Simulation summary

Rh self-diffusion along the Σ7 (321)[-111] symmetric tilt grain boundary in fcc Rh was studied in RPBE (remark: the same calculation in r2SCAN missed its lab check), where its migration barrier of the Rh vacancy (along [-111]) equals 0.49 eV, its migration barrier of the Rh vacancy (along [1-45]) equals 0.76 eV, its migration barrier of the Rh self-interstitial (along [-111]) equals 0.78 eV and its migration barrier of the Rh self-interstitial (along [1-45]) equals 1.07 eV.